At the DFT-r2SCAN level, O₆TiZr₂ [P-62m, no. 189] shows a bulk modulus B0 of 291 GPa.